r²SCAN predicts that orthorhombic NbAg3S2Se2 in No. 35 has a bulk modulus B0 of 24 GPa.